DFT results

Compound	Space group	Theory	Remark	Excess enthalpy over a mechanical mixture of P4mm YScCu2O2Se2 and P4mm YScCu2O2Te2 [meV atom⁻¹]
Y2Sc2Cu4O4Te3Se	I4mm	SevenNet-0 (machine-learned potential)	doubtful: the cell and its end members may not have kept one structure	9.970